{"formula": "bare AlN (101̄0) surface", "case": "reaction AsH3(g) → AsH2* + H* (dissociative adsorption; AsH2 goes to the Al atom and H to the N atom) at two top atoms that face each other across a trough (bare Al and bare N), 1.23 nm² supercell", "xc": "rev-vdW-DF2//r²SCAN+rVV10", "remark": "not checked against measurements", "adsorption energy prior to reaction (negative values indicate binding) [eV]": -0.87, "reaction energy ΔEr with respect to the isolated reactants [eV]": -1.81}